r²SCAN+rVV10 with independent particles and HSE06's gap, where absorption reaches 1 per μm run on gamma-CuI (space group F-43m), gap: HSE06, wavelength: 589, thickness: 500 finished: threshold energy hν for an absorption coefficient of 1 per micron = 2.74 eV
r²SCAN+rVV10 with independent particles and HSE06's gap, where absorption reaches 1 per μm run on orthorhombic dicalcium silicide (remark: 0.44 eV above the gap) finished: threshold energy hν for an absorption coefficient of 1 per micron = 1.11 eV
r²SCAN with independent particles and HSE06's gap, where absorption reaches 1 per μm run on tetragonal ScAl3N4 (space group I-42m, No. 121) (remark: by direct transitions alone, 0.69 eV above the indirect gap) finished: threshold energy hν for an absorption coefficient of 1 per micron = 4.80 eV
r²SCAN+U with independent particles and r²SCAN+U's gap, where absorption reaches 1 per μm run on Ge2VO6 (space group C2/c) (remark: by direct transitions alone, 0.09 eV above the indirect gap) finished: threshold energy hν for an absorption coefficient of 1 per micron = 1.23 eV
r²SCAN with independent particles and HSE06's gap, where absorption reaches 1 per μm run on stannite CuZn2GaSe4, gap: HSE06, wavelength: 589, thickness: 500 finished: threshold energy hν for an absorption coefficient of 1 per micron = 1.88 eV
r²SCAN with independent particles and HSE06's gap, where absorption reaches 1 per μm run on trigonal Pb3Zn3V2TeO14 (space group P321, No. 150), gap: HSE06, wavelength: 589, thickness: 500 (remark: by direct transitions alone, 0.45 eV above the indirect gap) finished: threshold energy hν for an absorption coefficient of 1 per micron = 4.87 eV
r²SCAN with independent particles and HSE06's gap, where absorption reaches 1 per μm run on TiO(SO4) (space group Pnma), gap: HSE06, wavelength: 589, thickness: 500 finished: threshold energy hν for an absorption coefficient of 1 per micron = 3.79 eV
r²SCAN with independent particles and HSE06's gap, where absorption reaches 1 per μm run on tetragonal In3GaSb4 (space group I-42m, No. 121) finished: threshold energy hν for an absorption coefficient of 1 per micron = 0.77 eV
r²SCAN+rVV10 with independent particles and HSE06's gap, where absorption reaches 1 per μm run on monoclinic HgIn4P4S (space group Cm, No. 8) finished: threshold energy hν for an absorption coefficient of 1 per micron = 1.34 eV
r²SCAN with independent particles and HSE06's gap, where absorption reaches 1 per μm run on trigonal Ga2SeS (space group P3m1, No. 156) (remark: by direct transitions alone, 0.94 eV above the indirect gap) finished: threshold energy hν for an absorption coefficient of 1 per micron = 2.48 eV
r²SCAN with independent particles and HSE06's gap, where absorption reaches 1 per μm run on NaSbS2 (space group C2/m) finished: threshold energy hν for an absorption coefficient of 1 per micron = 0.64 eV
r²SCAN with independent particles and HSE06's gap, where absorption reaches 1 per μm run on hexagonal YGaO3 (space group P63cm, No. 185) (remark: by direct transitions alone, 0.24 eV above the indirect gap) finished: threshold energy hν for an absorption coefficient of 1 per micron = 4.98 eV
r²SCAN+rVV10 with independent particles and HSE06's gap, where absorption reaches 1 per μm run on orthorhombic copper zinc silicon sulfide finished: threshold energy hν for an absorption coefficient of 1 per micron = 2.99 eV
r²SCAN with independent particles and HSE06's gap, where absorption reaches 1 per μm run on cubic PbZr3O4F6 (space group Fm-3m, No. 225) (remark: by direct transitions alone, 0.90 eV above the indirect gap) finished: threshold energy hν for an absorption coefficient of 1 per micron = 5.00 eV
r²SCAN with independent particles and r²SCAN's gap, where absorption reaches 1 per μm run on orthorhombic YVO3, gap: own, wavelength: 1280, thickness: 30 (remark: by direct transitions alone, 0.11 eV above the indirect gap) finished: threshold energy hν for an absorption coefficient of 1 per micron = 0.37 eV
r²SCAN with independent particles and HSE06's gap, where absorption reaches 1 per μm run on cassiterite (stannic oxide) (remark: 0.79 eV above the gap) finished: threshold energy hν for an absorption coefficient of 1 per micron = 3.72 eV